First-principles data

Calculations on SrPt2B2C (I4/mmm) with r2SCAN yield a states at the Fermi level of 0.13 per eV per atom.

With r2SCAN+rVV10, we obtain for In8GaBi6 intermetallic (R-3) a mean Bader basin volume (In) of 28.9 Å³, a mean Bader basin volume (Ga) of 23.6 Å³ and a mean Bader basin volume (Bi) of 35.8 Å³.